Crystal  Symmetry  Case  Method  Result
w-AlN  -  germanium–nitrogen defect pair (Ge<sub>Al</sub>–N<sub>i</sub>), charge +1, spin 1/2, about Cs symmetry, nucleus: N with 1 N at 1.34 Å and 3 Al at 1.85 to 2.22 Å, part of the defect, 1.34 Å from the atom with the most spin  hybrid DFT (HSE06)  isotropic ¹⁴N hyperfine coupling a 5.16 MHz; axial ¹⁴N hyperfine coupling b (A∥ = a + 2b) 16.1 MHz; quadrupole coupling eQVzz/h of ¹⁴N -4.81 MHz; field-gradient asymmetry η 0.67; net spin on the atom (in its Voronoi cell) 0.261 electrons; net s spin on the atom (in its PAW sphere) 0.005 electrons
wurtzite GaN  P63mc  Ca on Ga's site next to interstitial Li, charge +1, spin 1/2, about Cs symmetry, nucleus: N with 4 Ga at 1.92 to 1.95 Å, 2.81 Å from the atom with the most spin, mean of 2 alike  DD-PBE0 on HSE06 geometries  isotropic ¹⁴N hyperfine coupling a 3.80 MHz; axial ¹⁴N hyperfine coupling b (A∥ = a + 2b) 3.71 MHz; quadrupole coupling eQVzz/h of ¹⁴N 0.27 MHz; net spin on the atom (in its Voronoi cell) 0.066 electrons
beta-Si<sub>3</sub>N<sub>4</sub>  -  iridium interstitial (Ir<sub>i</sub>), charge 0, spin 1/2, about C1 symmetry, nucleus: N with 3 Si at 1.73 to 1.74 Å, 3.18 Å from the atom with the most spin  PBEsol on HSE06 geometries  isotropic ¹⁴N hyperfine coupling a 1.85 MHz; axial ¹⁴N hyperfine coupling b (A∥ = a + 2b) 0.67 MHz; quadrupole coupling eQVzz/h of ¹⁴N -2.16 MHz; net spin on the atom (in its Voronoi cell) 0.015 electrons